Simulation summary

methylated amorphous SiO2 (a model of SiOCH), with 2.8 Si-CH3 and 1.4 OH per nm², reaction [C2H3O2]* + Ru(tmm)(CO)3 → [C2H3O2]Ru(tmm)(CO)2* + CO (Ru(tmm)(CO)3 = tricarbonyl(trimethylenemethane)ruthenium) at a full inhibitor layer of acetic acid (bound by AcOH + OH* → C2H3O2* + H2O; 0.7 per nm²), 1.45 nm² cell; rev-vdW-DF2//r2SCAN+rVV10 (remark: not checked against measurements; an unconfirmed saddle; one patch of a glass that a learned potential made; the slab may have a lower form); transition-state energy (relative to the separated reactants): 1.58 eV; activation barrier (from the adsorbed state): 2.04 eV